DFT results

At the PBEsol level, the Fe-Au-Ni compound Fe2Au3Ni3 (Pmmm) (constrained to the Fe2Pt3Ni3 lattice) shows a mean nearest-neighbour distance of 2.562 Å and an avg. NN distance at the Au site (12 neighbors) of 2.626 Å.
According to PBE, BaFe2SnO6 (P4/mmm) (on the lattice of PbFe2SnO6) has a mean nearest-neighbour distance of 2.072 Å and an avg. NN distance at the Ba site (12 neighbors) of 2.791 Å.
At the PBEsol level, La3Ru4Fe4B6 (Fmm2) (+1.5% shear strain between [010] and [100]) shows a mean nearest-neighbour distance of 2.222 Å, a shortest Ru–X distance (X in the first shell) of 2.165 Å and a maximum distance from Ru to its first-shell neighbors of 2.257 Å.
According to PBEsol, Hf2Zr2TiN5 (Immm) (-3% biaxial strain in the (010) plane, other dimensions held) has a mean nearest-neighbour distance of 2.150 Å, a shortest Ti–X distance (X in the first shell) of 2.121 Å and a maximum distance from Ti to its first-shell neighbors of 2.238 Å.
At the r2SCAN level, gallium aluminum phosphide (GaAlP2) (Cm) (under uniaxial strain of +2.4% in the [010] direction, other dimensions fixed) shows a mean nearest-neighbour distance of 2.376 Å, a shortest Al–X distance (X in the first shell) of 2.372 Å and a maximum distance from Al to its first-shell neighbors of 2.390 Å.
According to LDA, AlInPSb (R3m) ((0001) in-plane biaxial strain of +2%, no out-of-plane cell relaxation) has a mean nearest-neighbour distance of 2.571 Å, a shortest Al–X distance (X in the first shell) of 2.541 Å and a maximum distance from Al to its first-shell neighbors of 2.657 Å.
At the PBEsol level, lead tin sulfide (Pb6SnS7) (R-3) (under uniaxial strain of -3% in the [11-20] direction, other dimensions fixed) shows a mean nearest-neighbour distance of 2.871 Å, a shortest S–X distance (X in the first shell) of 2.834 Å and a maximum distance from S to its first-shell neighbors of 2.968 Å.
According to PBEsol, Zr3Hf2O10 (C2/m) (on the lattice of Zr3Ti2O10) has a mean nearest-neighbour distance of 2.129 Å and an avg. NN distance at the Hf site (7 neighbors) of 2.145 Å.